Crystal  Symmetry  System  Method  Remark  Result
tetragonal AgInSe2  P4/nmm, No. 129  (001)-plane biaxial strain: +3%, cell clamped out of plane  PET-OMAD-S (machine-learned potential)  -  energy difference ΔE with respect to the unstrained lattice 15.56 meV per atom; avg. in-plane stress (+ = tension) 3.561 GPa
monoclinic PbCdTe2  C2/m, No. 12  (001)-plane biaxial strain: -0.5%  MACE-MPA-0 (machine-learned potential)  -  energy difference ΔE with respect to the unstrained lattice 0.362 meV per atom; avg. in-plane stress (+ = tension) -0.367 GPa
trigonal CrMoN2  P3m1, No. 156  +0.75% [11-20]/[0001] shear strain  SevenNet-0 (machine-learned potential)  -  energy difference ΔE with respect to the unstrained lattice 0.064 meV per atom; stress in shear 0.276 GPa
tetragonal InScN2  P-4m2, No. 115  (001)-plane biaxial strain: +1%, cell clamped out of plane  GGA-PBEsol  -  energy difference ΔE with respect to the unstrained lattice 2.530 meV per atom; avg. in-plane stress (+ = tension) 2.952 GPa
TiNb3Al2C2  P3m1  +2.4% biaxial strain in the (0001) plane, other dimensions held  GGA-PBEsol  doubtful  energy difference ΔE with respect to the unstrained lattice 19.04 meV per atom
Y2TaNbO8  C2  +0.75% biaxial strain in the (010) plane  GGA-PBE  -  energy difference ΔE with respect to the unstrained lattice 1.318 meV per atom; avg. in-plane stress (+ = tension) 2.393 GPa
monoclinic Cd5HgSe3Te3  Cm, No. 8  +1% strain along the [100] axis, no transverse cell relaxation  GGA-PBEsol  -  energy difference ΔE with respect to the unstrained lattice 0.456 meV per atom; σ_uniaxial (tensile > 0) 0.651 GPa
GaAlB2N4  P3m1  +1.5% biaxial strain in the (0001) plane, other dimensions held  MACE-MPA-0 (machine-learned potential)  -  energy difference ΔE with respect to the unstrained lattice 6.599 meV per atom; avg. in-plane stress (+ = tension) 8.155 GPa
Sc2GaN3  P-3m1  -2.4% uniaxial strain along [11-20]  GGA-PBEsol  -  energy difference ΔE with respect to the unstrained lattice 6.816 meV per atom; σ_uniaxial (tensile > 0) -8.684 GPa
hexagonal PbZnBiCl  P-6m2, No. 187  (0001)-plane biaxial strain: +2%  rev-vdW-DF2  doubtful  energy difference ΔE with respect to the unstrained lattice 4.285 meV per atom
MgCdIn4O8  F-43m  -2% uniaxial strain along [110]  SevenNet-0 (machine-learned potential)  -  energy difference ΔE with respect to the unstrained lattice 2.156 meV per atom; σ_uniaxial (tensile > 0) -2.484 GPa
zinc-blende InAs  F-43m  +2% biaxial strain in the (001) plane, other dimensions held  PBE+D3  -  energy difference ΔE with respect to the unstrained lattice 7.881 meV per atom; avg. in-plane stress (+ = tension) 2.079 GPa
trigonal Mg3Li2Au  P-3m1, No. 164  (10-10)-plane biaxial strain: +1.5%, cell clamped out of plane  PET-OMat-S (machine-learned potential)  -  energy difference ΔE with respect to the unstrained lattice 2.562 meV per atom; avg. in-plane stress (+ = tension) 1.456 GPa
monoclinic CdZnW2O8  P2, No. 3  (100)-plane biaxial strain: -1.5%  GGA-PBEsol  -  energy difference ΔE with respect to the unstrained lattice 3.610 meV per atom; avg. in-plane stress (+ = tension) -3.083 GPa
rhombohedral Ni3Fe  R-3m, No. 166  [0001] axis strained uniaxially by -1.2%  PET-OMat-S (machine-learned potential)  -  energy difference ΔE with respect to the unstrained lattice 1.625 meV per atom; σ_uniaxial (tensile > 0) -4.007 GPa
monoclinic LuScSi2O7  C2, No. 5  (001)-plane biaxial strain: -3%  MACE-MPA-0 (machine-learned potential)  -  energy difference ΔE with respect to the unstrained lattice 16.39 meV per atom; avg. in-plane stress (+ = tension) -7.260 GPa